DFT results

We ran r²SCAN on SrCaAu₂Sb₂ [Cm] and found that its ρ_calc is 7.694 g/cm³, its mean NN distance is 2.933 angstrom, its average distance between Sr and its 12 nearest neighbours is 3.484 angstrom and its average distance between Ca and its 12 nearest neighbours is 3.470 angstrom.

We ran HSE on In₂B₃N₅ [I4̄m2] and found that its ρ_calc is 6.154 g/cm³, its mean NN distance is 1.768 angstrom, its unit-cell parameter a is 2.842 angstrom, its unit-cell parameter c is 22.18 angstrom and its average B-site bond length (4 nearest neighbors) is 1.651 angstrom.

We ran r²SCAN on TaVSi₂ [P2/m] and found that its ρ_calc is 8.399 g/cm³, its mean NN distance is 2.501 angstrom, its unit-cell parameter a is 2.815 angstrom, its b-axis lattice constant is 3.709 angstrom, its unit-cell parameter c is 5.619 angstrom and its angle between the a and c axes of the conventional cell is 103.9 degrees.

We ran GGA-PBEsol on Pd₈B₃C [P422] and found that its ρ_calc is 10.75 g/cm³, its mean NN distance is 2.308 angstrom, its unit-cell parameter a is 5.334 angstrom, its unit-cell parameter c is 4.863 angstrom and its average Pd-site bond length (4 nearest neighbors) is 2.309 angstrom.

We ran GGA-PBEsol on CrCu4In [F-43m] and found that its ρ_calc is 8.692 g/cm³, its mean NN distance is 2.557 angstrom, its unit-cell parameter a is 6.852 angstrom and its average Cr-site bond length (16 nearest neighbors) is 2.872 angstrom.

When Ba₂CaSi₆ [R3̄] is calculated with r²SCAN, the ρ_calc is 3.661 g/cm³, the mean NN distance is 2.688 angstrom, the unit-cell parameter a is 6.918 angstrom, the unit-cell parameter c is 15.87 angstrom, the average distance between Ba and its 6 nearest neighbours is 3.254 angstrom and the average distance between Ca and its 6 nearest neighbours is 3.172 angstrom.

When Ir₃PtSn₈ [Pm3̄m] is calculated with r²SCAN, the ρ_calc is 10.99 g/cm³, the mean NN distance is 2.759 angstrom, the unit-cell parameter a is 6.383 angstrom and the average Ir-site bond length (8 nearest neighbors) is 2.756 angstrom.

We ran r²SCAN on Mg₃ZnSeTe₃ [R3m] and found that its ρ_calc is 4.082 g/cm³, its mean NN distance is 2.661 angstrom, its unit-cell parameter a is 4.412 angstrom and its average Mg-site bond length (4 nearest neighbors) is 2.719 angstrom.